First-principles data

Formula, Symmetry, Case, Functional, Result, expt.
NaCu₃HfTiO₆, "P6₃22, #182", -, DFT-r2SCAN, computed band gap 1.58 eV, -
antimonselite (Sb₂Se₃), -, carriers: electrons, "HSE06 with spin-orbit coupling where it matters, over all directions", electron effective mass 0.38 electron masses, electron mass 2.2 m_e
KHI₂, "I4/mcm, #140", -, r2SCANh, volume 34.9 Å³ per atom, -
K₃Zn₇TlSn₆Sb₁₀, "R3c, #161", -, DFT-HSE06, formation energy -0.19 eV per atom, -
LiFeAs, "P4/nmm, #129", "double counting: fixed, bands: r2scan, kelvin: 600, wavelength: 5000", r2SCAN+DMFT at 600 K with no U on the anions and a fixed double counting, "paramagnet's gap in DMFT's optics 0.0 eV; reflectance at 5000 nm by DMFT 67 %; absorption coefficient at 5000 nm by DMFT 15.0 per μm; weight of the conductivity under 0.5 eV by DMFT, as a share of the bands' 85 %; solar absorptance of a flat surface by DMFT 55 %; daylight transmittance of a metal's 10 nm film by DMFT 45 %", -
Zr6N5, C2/m, (201) surface, DFT-r2SCAN, surface energy 2.00 J/m², -
Ba₃Nb₆Si₄O₂₆, "P6̄2m, #189", -, DFT-HSE06, computed band gap 3.87 eV, -
LaAlTeO₆, "P312, #149", temperature: 300, "Boltzmann equation in PET-MAD, on a structure that the potential relaxed and DFT didn't", share of the lattice thermal conductivity that is tunnelling between modes at 300 K by the Boltzmann equation in a learned potential 2.38 %; share of the heat-carrying phonons' scattering that is by four-phonon collisions at 300 K by the Boltzmann equation in a learned potential 4.0 %; free path beyond which half of the heat is carried at 300 K by the Boltzmann equation in a learned potential 32.1 nm; lattice thermal conductivity along a at 300 K by the Boltzmann equation in a learned potential 8.63 W/(m K); lattice thermal conductivity along b at 300 K by the Boltzmann equation in a learned potential 8.63 W/(m K); lattice thermal conductivity along c at 300 K by the Boltzmann equation in a learned potential 8.00 W/(m K), -
Ba₂ZnTeO₆, "R3̄m, #166", -, "an independent-particle absorption spectrum (r2SCAN+rVV10, shifted to HSE06's gap)", computed height of the onset of absorption above the band gap 0.68 eV; birefringence at 589 nm 0.004; refractive index at 589 nm 1.98, -
ordered Hg₀.₅Zn₀.₅Se, "Pna2₁, #33", "temperature: 900, bands: hse06, carriers: electrons, doping: 19", strained cells' stresses (r2SCAN), "longitudinal modulus, as AMSET was given it 84 GPa", -
Hg2SiSe4, P-42m, -, DFT-r2SCAN, magnetic moment 0.00 μB per atom, -
Pb₆ZrO₈, "P2₁/c, #14", -, DFT-r2SCAN, formation energy -1.70 eV per atom, -